Computed values

* orthorhombic In₄As₃P [Pmm2]: HSE06 with spin-orbit coupling linear-in-k spin-splitting parameter of the conduction band edge from HSE06 0.01 eV Å, Rashba character of the spin texture around the conduction band minimum in HSE06 0.00 %, ΔE_valley (VBM, HSE06) 0.000 meV, HSE06+SOC band gap indirectness (E_dir − Eg) 0.00 eV
* rhombohedral AlCdSbTe [R3m]: HSE06 with spin-orbit coupling linear-in-k spin-splitting parameter of the conduction band edge from HSE06 0.15 eV Å, Rashba character of the spin texture around the conduction band minimum in HSE06 100 %, HSE06 single-axis weight of the spin polarisation at the bottom of the conduction band 50 %, HSE06 overall share of conduction-band-edge spins along a single axis 50 %, ΔE_valley (VBM, HSE06) 0.000 meV, HSE06+SOC band gap indirectness (E_dir − Eg) 0.00 eV
* tetragonal ZnCd₃Te₄ [I4̄2m]: HSE06 with spin-orbit coupling linear-in-k spin-splitting parameter of the conduction band edge from HSE06 0.01 eV Å, Rashba character of the spin texture around the conduction band minimum in HSE06 0.00 %, ΔE_valley (VBM, HSE06) 0.000 meV, HSE06+SOC band gap indirectness (E_dir − Eg) 0.00 eV